Simulation summary

Compound; Symmetry; System; Theory; Result; lab value
Pb3O4; Pbam; P = 6 GPa; BEEF-vdW; calculated band gap 1.06 eV; Pb3O4 (red lead, P42/mbc) at ambient pressure: band gap 2.14 eV
CaPt2AlSn; P4/nmm; uniaxial [110] strain of -1%; CHGNet 0.3.0 (machine-learned potential); "energy relative to the unstrained cell 0.130 meV/atom; uniaxial stress, positive in tension -0.202 GPa"; -